H interstitial in low-density amorphous InGaZnO$_{4}$ (5.24 g/cm³), 168-atom sample no. 1
functional: HISS
remark: a learned potential made the glass; not checked against measurements
charge transition level ε(+1/-1) below the CBM using the lowest-energy site of each charge state (-1 state restricted to the hydride): 0.00 eV
energy of the conduction band minimum relative to the (+1/-1) transition level, between each charge state's most favourable site: 0.32 eV